Calculated properties

Compound  Case  Theory  Remark  C_Q(⁶⁷Zn) [MHz]
low-density amorphous structure of InGaZnO4 at 4.75 grams per cubic centimetre  Zn atom (bonded to 4 O; to 3 O without the defect; 3.87 Å from the defect) at an O vacancy (charge +2; the missing O was bonded to 3 In; nearest metals In at 2.3 Å, In at 2.5 Å, In at 2.7 Å, Ga at 3.2 Å and Ga at 3.6 Å)  LAK on r²SCAN geometries  such values missed their lab check; a learned potential made the glass  -29.0